When the [WO2F4]²⁻ anion in water (singlet octahedral complex) is calculated with B3LYP-D4/C-PCM with no outer waters, the shortest bond length from W to F is 1.947 Å, the longest bond length from W to F is 2.044 Å and the bond length from W to oxo is 1.754 Å.
When [WOF3(H2O)2] (solvent: water) (distorted octahedron, spin multiplicity 2) is calculated with B3LYP-D4/C-PCM with no outer waters, the shortest bond length from W to F is 1.937 Å, the longest bond length from W to F is 1.953 Å, the bond length from W to oxo is 1.706 Å, the shortest bond length from W to water is 2.134 Å and the longest bond length from W to water is 2.335 Å.